Cr4Ru (space group I4/m), +2% biaxial strain in the (001) plane | HSE06 hybrid DFT | cell volume per atom: 12 Å³ per atom